Cs$_{2}$NaAs(0001) surface (P6$_{3}$/mmc); r2SCAN+rVV10; E$_{surf}$ 0.14 J/m^2
SrAl$_{2}$Te$_{4}$ (I422); DD-r2SCANH with spin-orbit coupling; lowest direct band-to-band transition energy minus band gap in DD-r2SCANH 0.32 eV
gallium monosulfide (C2/m); r2SCAN+rVV10; magnetic moment 0.00 μB per atom
SrMn$_{2}$N$_{4}$ (I422); DFT (r2SCAN); compression modulus 71 GPa
Co$_{3}$O$_{4}$(OH)$_{2}$ (Pnma); r2SCAN+U; compression modulus 167 GPa
TlCuSc$_{2}$O$_{4}$ (P$\bar{3}$m1); HSEsol; V/N 13.3 A^3/atom
RbBaHf$_{6}$N$_{9}$ (P312); DFT (r2SCAN); mass per unit volume 9.32 g cm⁻³; energy above the convex hull of competing phases -17 meV per atom; cohesion energy 6.65 eV atom⁻¹
Cs$_{2}$SnF$_{4}$(011) surface (Pmmn); DFT (r2SCAN); E$_{vac}$ − E$_{CBM}$ (semilocal DFT) 1.02 eV; E$_{vac}$ − E$_{VBM}$ (semilocal DFT) 4.99 eV
PbCu$_{2}$O$_{2}$ (C2/c), point defect N$_{O}$; the study of a defect in HSE06 (with r2SCAN's lattice and size correction); HSE06 donor ionization energy 1.63 eV; HSE06 defect acceptor level above the VBM 0.52 eV; depth of the deepest CTL from the closest band edge (HSE06 hybrid functional) 0.52 eV
CsZnIn2As3 (P42/mmc); r2SCAN+rVV10; compression modulus 49 GPa
In$_{3}$P$_{6}$N$_{13}$ (R3m); DFT (r2SCAN); computed electronic band gap 2.88 eV
NaLiCu$_{4}$Sn$_{2}$ (P$\bar{3}$m1); r2SCAN+rVV10; magnetic moment 0.00 μB per atom